Computed values

When one H2 molecule in a-SiO2 with a low mass density (at one cell's bottleneck, in a ring of 9 Si and 9 O atoms, centred 2.68 Å from the nearest atom of the undisturbed glass, closest contact H to O 2.52 Å, at the transition state) is calculated with r²SCAN+rVV10 (remark: the glass is a bond-switching model; one of the path's saddles is unconfirmed, so the barrier may be too low), the net molecular charge (Bader) is 0.00 e, the intramolecular bond length is 0.744 Å, the max. atomic displ. (host atoms) is 0.06 Å and the distortion energy of the glass matrix is 0.01 eV.